According to r²SCAN-D4/SMD//B3LYP-D4, NH4⁺-assisted cleavage by F⁻ of the Si–O bond in a Si(OSiH3)2(OH)-OH cluster representing SiO2 in water (3 further explicit waters, etchant at 1 mol/L, its parts already together, associative path) (remark: this method missed its lab check) has a Gibbs energy barrier at 25 °C (largest rise from the reactants or any minimum reached first) of 54.8 kJ/mol and a log10 of the Eyring rate per bond in s⁻¹ (25 °C, 1 mol/L of preassociated etchant) of 3.2.

At the binary-encounter-Bethe (BEB) theory on G0W0 levels//ωB97X-D3(BJ) level, gaseous SnH3(NEt2) (name: (diethylamido)trihydridotin) (remark: not checked against measurements) shows an electron-impact ionization rate coefficient (Maxwellian electrons, kT = 2 eV) of 6e-16 m³/s, an electron-impact ionization rate coefficient (Maxwellian electrons, kT = 3 eV) of 4.5e-15 m³/s, an electron-impact ionization rate coefficient (Maxwellian electrons, kT = 5 eV) of 2.8e-14 m³/s and an electron-impact ionization rate coefficient (Maxwellian electrons, kT = 10 eV) of 1.4e-13 m³/s.

At the LAK on r²SCAN geometries level, an In atom (bonded to 6 O; 2.86 Å from the defect) at an O vacancy holding two H (charge +2; as one H on metal and a hydroxyl; the missing O was bonded to 3 In; nearest metals In at 2.2 Å, In at 2.3 Å, In at 2.4 Å, In at 3.2 Å and In at 3.2 Å) in glassy In2O3 (remark: such values missed their lab check, which had only other elements; a learned potential made the glass) shows a quadrupole coupling C_Q of ¹¹⁵In of 193 MHz.

At the HSE06 on r²SCAN geometries level, an O atom (neighbours Ga at 1.81 Å (which has 4 O), Ga at 2.03 Å (6 O), Ga at 2.05 Å (5 O), Ga at 2.19 Å (5 O); 2.34 Å from the defect) at an O vacancy (charge +2; the missing O was bonded to 3 Ga; nearest metals Ga at 2.1 Å, Ga at 2.5 Å, Ga at 2.8 Å, Ga at 3.1 Å and Ga at 3.2 Å) in amorphous indium-gallium oxide (1:5 In:Ga) (remark: such values missed their lab check; a learned potential made the glass; the sign means little, as η is near 1) shows a quadrupole coupling C_Q of ¹⁷O of -2.50 MHz and a field-gradient asymmetry η of 0.94.

According to HSE, the sulfur-hafnium pair (S(O)–Hf(Si)) in alpha-quartz O2Si (charge -1, spin 1/2, about C1 symmetry, nucleus: O with 2 Si at 1.61 to 1.62 Å, 3.39 Å from the atom with the most spin) (remark: this charge is never the stable one) has a principal ¹⁷O hyperfine value (smallest in size) of -11.7 MHz, a principal ¹⁷O hyperfine value (middle in size) of -11.8 MHz, a principal ¹⁷O hyperfine value (largest in size) of -14.9 MHz and a core-polarization part of the isotropic ¹⁷O hyperfine coupling of 0.42 MHz.

According to r²SCAN+rVV10, Ca,Ta-codoped polar orthorhombic ZrO2 (Pca2₁) with 6.25% Ca and 12.5% Ta on the cation sites (stress-free, one quasi-random Zr26Ta4Ca2O64 cell, uniform polarization reversal with the polar and spacer layers swapping roles) (remark: not checked against measurements) has an energy of the reversed state relative to the start, with the dopants left in place of 4.3 meV per formula unit and a spontaneous polarization (half the charge switched along c) of 51.7 μC/cm².

At the rev-vdW-DF2//r²SCAN+rVV10 level, the reaction Br(g) → Br(surface) on initially bare Al(100), after adsorbing 0.8 Br per nm² (1.27 nm² cell) (remark: r2SCAN+rVV10 missed its lab check) shows a mean reaction energy (from zero up to this coverage) of -2.99 eV.

At the PBE0-D3(BJ)/SMD//B3LYP-D4 level, the aqueous cleavage of the Si-H bond of Si(SiH3)3-H (a cluster model of silicon) by water (4 further explicit waters, in pure water, associative path) (remark: this method missed its lab check; the change with temperature is unreliable) shows a log10 of the Eyring rate per bond in s⁻¹ (80 °C, in pure water) of -6.3 and a log10 of the Eyring rate per bond in s⁻¹ (160 °C, in pure water) of -4.5.

At the RPBE//rev-vdW-DF2 level, MoO2Cl2* dissociation into MoOCl2* and O* on Si-terminated Mo3Si(110) with 7.4 preadsorbed Cl atoms per nm² (1.35 nm² cell) (remark: the layer rearranges into a higher form than its reference, and a lower one may exist) shows an energy of the transition state less that on the clean surface, both relative to the gas of 2.44 eV.

According to DD-r²SCAN, phosphorus substituting for sulfur in sphalerite (SZn) (net spin 0 μB at charge +3 and 1 μB at charge +2) (remark: it has rearranged away from the named sites; one charge is never the lowest (negative U); one vibration describes it poorly; such values missed their lab check) has an effective phonon energy (charge +3, along the +3/+2 configuration coordinate) of 32 meV, a Huang Rhys factor (charge +2, from the geometry of charge +3) of 100, an effective phonon energy (charge +2, along the +3/+2 configuration coordinate) of 23 meV and an emission width at 0 K (electron capture at charge +3) of 0.35 eV.

According to optB88-vdW//rev-vdW-DF2, the reaction Rh(acac)(cod)* → Rh(acac)* + cod* on Rh(211) precovered with 5.6 Al per nm² (1.78 nm² cell, acac: acetylacetonate, cod: 1,5-cyclooctadiene) (remark: the same calculation in rev-vdW-DF2 missed its lab check on clean surfaces' barriers) has an energy of the transition state relative to the gas-phase reactant of -2.52 eV.

At the r²SCAN level, the hydrogen-gallium pair (H(i)–Ga(Mg)) in cubic MgO (space group No. 225) (charge -2, C3v symmetry, local vibrational mode: the highest of 2) shows a share of the mode's kinetic energy (on the defect's H) of 0.98 and an angle of the motion from a ⟨111⟩ direction (for the defect's H) of 1 degrees.

According to r²SCAN ΔSCF on r²SCAN+rVV10 geometries, a C atom (bonded to 3 H and Si; one of 2 alike) of intact adsorbed SiMe2(NMe2)2 on adsorbate-free Ta (110) facet (coverage 0.81 per nm²) (remark: its lab check passed, but had no case like this; at best metastable, as a reacted form is lower) has a core-level C 1s binding energy (from the Fermi level, calibrated to one measured line) of 284.66 eV.

At the PBEsol on HSE06 geometries level, Al on Ga's site next to Fe on Ga's site in wurtzite GaN (space group P63mc) (charge 0, spin 5/2, about C1 symmetry, nucleus: Ga with 4 N at 1.95 Å, 3.2 Å from the atom with the most spin) (remark: the isotropic part lacks core polarization) shows an isotropic ⁶⁹Ga hyperfine coupling a of 10.3 MHz and an axial ⁶⁹Ga hyperfine coupling b (A∥ = a + 2b) of 1.18 MHz.

According to rev-vdW-DF2, the reaction ScCp2Cl* → ScCp2* + Cl* on Al/Sc-terminated Al3Sc(111) precovered with 6.9 CH3 per nm² (2.03 nm² cell) has a Sc-Cl distance in the transition state (breaking bond) of 3.78 Å, a magnitude of the transition state's imaginary frequency (rigid slab) of 81 cm-1, a net Bader charge on the adsorbate in the transition state of -0.21 e and a zero-point correction to the forward barrier of -0.01 eV.

At the optB86b-vdW on r²SCAN geometries level, Al on B's site in NbB2 (space group P6/mmm) (remark: not checked against measurements) shows a solution energy (against bulk Al and bulk B) of 3.65 eV.

According to PBEsol ΔSCF on r²SCAN+rVV10 geometries, a surface O atom (bonded to 3 Mo, and to Ti of the adsorbate; 0.1 Å above the adsorbate-free surface's top heavy atom; one of 2 alike) beside reacted Ti(OiPr)4 (split into C9H21O3Ti (on Mo and O) and C3H7O (on Mo)) on Mo(110) with one threefold-site O atom per two top-layer Mo atoms (2×1 periodicity) (coverage 0.55 per nm²) (remark: its lab check passed, but had no case like this; other products may be lower) has a core-level O 1s binding energy (from the Fermi level, calibrated to one measured line) of 530.83 eV.

According to G0W0@ωB97X-D3(BJ)//ωB97X-D3(BJ), gaseous AuMe3 (name: trimethylgold) (remark: not checked against measurements) has a binding energy of occupied level 1 (counted from the highest, with levels of like energy grouped) of 8.6 eV, a binding energy of occupied level 2 (counted from the highest, with levels of like energy grouped) of 10.7 eV, a binding energy of occupied level 3 (counted from the highest, with levels of like energy grouped) of 11.0 eV, a binding energy of occupied level 4 (counted from the highest, with levels of like energy grouped) of 11.3 eV, a binding energy of occupied level 5 (counted from the highest, with levels of like energy grouped) of 11.8 eV and a binding energy of occupied level 6 (counted from the highest, with levels of like energy grouped) of 13.2 eV.

According to r²SCAN, an O atom (bonded to 1 Ga and 2 Zn; 2.93 Å from the defect) at an O vacancy (charge 0; the missing O was bonded to 3 Ga; nearest metals Ga at 1.4 Å, Ga at 1.6 Å, Ga at 2.0 Å, Zn at 3.4 Å and Ga at 3.5 Å) in amorphous gallium-zinc oxide (2:1 Ga:Zn) (remark: not checked against measurements; a learned potential made the glass; with the core hole its sign may differ) has an initial-state O 1s binding-energy shift (relative to its element's mean in the defect-free film) of -0.56 eV and an initial-state O 1s binding-energy shift (relative to the same atom without the defect) of -0.12 eV.

According to RPBE on rescaled rev-vdW-DF2 geometries, Ru(10-10) with one Ru atom 0.7 Å below the surface replaced by Co (remark: the same calculation in rev-vdW-DF2 missed its lab check on pure metals; its moment differs between functionals, so its structure may too) has a substitution energy (Co taken from ferromagnetic solid Co, Ru returned to solid Ru) of 0.12 eV.

According to optB88-vdW//rev-vdW-DF2, CoCl on the Al/Co-terminated (110) surface of CoAl at an initial CH3CH(CH2)CH3 coverage of 3.3 nm⁻² (0.91 nm² cell) (remark: the same calculation in rev-vdW-DF2 missed its lab check on clean surfaces) has a formation energy (against Co(s), HCl(g) and H2(g)) of -1.04 eV.

According to HSE, a near-interface N vacancy complexed with 2 H atoms at Si3N4/Si(001) (3.7 Å into the amorphous Si3N4 from interface 1) (remark: one site in one model; the passivant doesn't stay bonded at the defect; not checked against measurements) has a passivation reaction energy (negative if exothermic) exchanging atoms with H2 molecules (Fermi level at mid-gap of Si) of -0.70 eV.

According to r²SCAN ΔSCF on HSE06 geometries, an O atom (bonded to 4 Hf at 2.11 to 2.35 Å; 2.1 Å from the defect's centre; 1.6 Å into the amorphous HfO2 from the SiO2/HfO2 interface nearest the channel's upper face) at an O vacancy (charge 0; 3.5 Å into the amorphous HfO2 from the SiO2/HfO2 interface nearest the channel's upper face) in a stack of HfO2/SiO2 on Si(110) (remark: atoms' shifts narrowly missed their lab check; one small model of the interface; includes this model's interface dipole) has a core-level O 1s binding-energy shift (relative to the mean line inside the amorphous SiO2 on the channel's upper face without the defect) of -1.16 eV.

At the ωB97X-D3(BJ) level, gaseous S(OtBu)2⁺ (doublet, cation of: bis(tert-butoxo)sulfur) shows a Hirshfeld charge on the S atom of 0.48 e, a Hirshfeld charge on each tert-butoxo ligand of 0.26 e, a Hirshfeld spin population on the S atom of 0.60, a lowest Hirshfeld spin population on one tert-butoxo ligand of 0.17 and a highest Hirshfeld spin population on one tert-butoxo ligand of 0.23.